Simulation summary

r²SCAN on HSE06 geometries predicts that the P_Ge-Sb_Si associate in zinc-blende SiGe (an ordered alloy, charge +1, spin 1/2, about C3v symmetry, nucleus: Sb with 3 Ge at 2.61 Å and 1 P at 2.76 Å, part of the defect, 2.76 Å from the atom with the most spin) (remark: the isotropic part lacks core polarization; in a test radical the isotropic part was over 25% off the all-electron value) has an A_iso(¹²¹Sb) of 3031 MHz and an axial hyperfine parameter b of ¹²¹Sb (A∥ = A_iso + 2b) of 118 MHz.